Computed values

Formula	Space group	Case	Theory	Remark	Result
Zn4Cd6SeSTe8	P1	-	mBEEF	doubtful: it includes the strain energy of another functional's geometry	ΔE_f -0.56 eV per atom
Sc2IrBiO8	Cmmm	neutral O vacancy (next to 1 Bi, 1 Ir and 1 Sc), 24-atom cell	r2SCANh	not the ground state; doubtful	theoretical largest spacing between adjacent energy levels near the Fermi level 1.318 eV